First-principles data

Ga(NH2)F2 in Cc; DFT (r2SCAN); net magnetic moment: 0.00 μB per atom
MoNb<sub>2</sub>O<sub>14</sub>S<sub>2</sub> in R-3; r2SCAN+rVV10; net magnetic moment: 0.00 μB per atom